DFT results

When Sr3MgFe2O9 [P-3m1] (-3% biaxial strain in the (0001) plane) is calculated with GGA-PBEsol, the calculated band gap is 0.49 eV. When Pb5CdS3Te3 [P3m1] is calculated with r²SCANh, the calculated band gap is 0.86 eV. We ran optPBE-vdW on orthorhombic ordered PbGe₀.₇₅Sn₀.₂₅ [#35] and found that its calculated band gap is 0.00 eV. We ran sX-LDA on CuAsS4 [C2/m] and found that its calculated band gap is 0.00 eV.